DFT results

## Bi3SbTe6 (R-3m), H on Te's site, an ordered alloy, on the 6c site with 3 Bi neighbours at a mean 3.07 Å
r²SCAN+rVV10 results
distance from the H atom to its nearest neighbour, Bi (charge +1): 1.93 Å
displacement of the H atom from the lattice site (charge +1): 1.19 Å
distance from the H atom to its nearest neighbour, Bi (charge -3): 1.85 Å
displacement of the H atom from the lattice site (charge -3): 1.52 Å